Calculated properties

vlasovite (Na2ZrSi4O11) (C2/c, no. 15) | DFT-r2SCAN | effective hole mass along a direction tilted 7° from the c axis: 4.2 m0 | b-axis hole mass m_h,b: 4.3 m0 | hole effective mass at 7° from the normal to the bc plane: 16 m0
Zr2Nb3Ru (P6_3/mmc, no. 194) | DFT-r2SCAN | imaginary part of the interband dielectric function at 0.5 eV: 82 | imaginary part of the interband dielectric function at 0.75 eV: 66 | imaginary part of the interband dielectric function at 1 eV: 61 | imaginary part of the interband dielectric function at 1.25 eV: 52 | imaginary part of the interband dielectric function at 1.5 eV: 43 | imaginary part of the interband dielectric function at 2 eV: 28
Ti2Ga (P6_3/mmc, no. 194) | DFT-r2SCAN | average interband contribution to Im(ε) in the 800–2500 nm range: 32
BiCr(PO4)2 (P-3m1, no. 164) | r2SCAN+U | basal-plane hole effective mass: 4.2 m0
hedyphane (Ca2Pb3(AsO4)3Cl) | DFT-r2SCAN | ∂E_g/∂p: -34.9 meV/GPa | computed volumetric deformation potential of the energy gap: 2.30 eV | computed direct-gap volume deformation potential a_V: 2.12 eV | modulus of hydrostatic compression: 65.8 GPa
K2Ag2NpTe4 (C2/m, no. 12) | r2SCAN+rVV10 | barycentre of the filled part of the Np 5f band referenced to the valence band edge E_v: -1.25 eV | 5s-projected electron count per Te site in the occupied bands: 1.7 | barycentre of the filled part of the Te 5s band referenced to the valence band edge E_v: -10.73 eV | 5p-projected electron count per Te site in the occupied bands: 4.7 | barycentre of the filled part of the Te 5p band referenced to the valence band edge E_v: -2.16 eV
Cu2GaTeS2 (Cc, no. 9) | DFT-HSE06 | computed energy gap: 0.0 eV
Mn2Au3 (C2/m, no. 12) | DFT-r2SCAN | Mn-3d N(E_F) per eV per Mn atom: 0.28 | Au-5d N(E_F) per eV per Au atom: 0.044
La4MgTi3O12 (P-1, no. 2) | r2SCAN+U | C45: -0.4 GPa | C46: 5.3 GPa | C56: 6.4 GPa
BaAgPuTe3 (Cmcm, no. 63) | r2SCAN+rVV10 shifted to the HSE06 gap | index of refraction along a at a wavelength of 589 nm: 2.85 | n (E ∥ b, λ = 589 nm): 2.89 | n (E ∥ c, λ = 589 nm): 2.96
Ca3Cu2Ge4 (C2/m, no. 12) | DFT-r2SCAN | D(E_F): 0.36 per eV per atom
AgPbCl3 (Cm, no. 8) | r2SCAN+rVV10 | average electron effective mass: 0.87 m0
Rb2YAcO4 (P2/m, no. 10) | DFT-HSE06 | computed energy gap: 4.2 eV
K3Cu3As2 (R-3m, no. 166) | DFT-r2SCAN | Pugh ratio (K/G): 2.12 | P-wave velocity V_P: 3.39 km s⁻¹ | transverse elastic wave velocity v_t: 1.83 km s⁻¹ | v_m: 2.04 km s⁻¹ | Debye temperature θ_D: 209 K | κ_ph,min: 0.47 W m⁻¹ K⁻¹
CsK2IrH6 (Fm-3m) | r2SCAN+SOC | Δ_SO: 0.61 eV | spin splitting of the valence band: 0.00 meV | spin-splitting parameter α of the valence band: 0.00 eV Å | conduction-band spin splitting: 0.00 meV | coefficient α of the linear-in-k spin splitting in the conduction band: 0.00 eV Å
Ti3Ta2MoB4 (Amm2) | DFT-r2SCAN | D(E_F): 0.53 per eV per atom
LaBiO4 (C2/c) | DFT-r2SCAN | modulus of elasticity in shear: 52.6 GPa | Young's modulus (Y): 138 GPa | Poisson's ratio σ: 0.31 | calculated density: 7.67 g/cm³ | modulus of hydrostatic compression: 120 GPa | universal anisotropic index: 0.40
MgPdCuZn (F-43m) | DFT-r2SCAN | colour parameter L*: 91 | a*: 0.00 | b* coordinate in CIELAB colour space: 38 | colour coordinate C* (CIELAB): 38
C9H8N2O (P-1) | r2SCAN+rVV10 | ΔH_f: -0.1 eV/atom
ordered Mg3In0.8Al0.2 (P4/mmm, no. 123) | DFT-r2SCAN | imaginary part of the interband dielectric function at 0.5 eV: 61 | imaginary part of the interband dielectric function at 0.75 eV: 24 | imaginary part of the interband dielectric function at 1 eV: 57 | imaginary part of the interband dielectric function at 1.25 eV: 66 | imaginary part of the interband dielectric function at 1.5 eV: 29 | imaginary part of the interband dielectric function at 2 eV: 15
In2P2S6 (Pc, no. 7) | r2SCAN+rVV10 | hole effective mass at 11° from the c* axis: 0.54 m0 | b-axis hole mass m_h,b: 2.2 m0 | m_h* (11° from a): 3.2 m0
CuNi2AsO6 (R3, no. 146) | r2SCAN+U | ΔH_f: -1.1 eV/atom
SrPdSn2 (R-3m) | DFT-r2SCAN | optical reflectivity R at 450 nm: 39 % | optical reflectivity R at 550 nm: 47 % | optical reflectivity R at 633 nm: 48 % | optical reflectivity R at 650 nm: 48 %
CaCrZr2N4 (Cmcm, no. 63) | DFT-r2SCAN | Ca-3d N(E_F) per eV per Ca atom: 0.092 | Cr-3d N(E_F) per eV per Cr atom: 0.81 | Zr-4d N(E_F) per eV per Zr atom: 0.41 | N-2p N(E_F) per eV per N atom: 0.12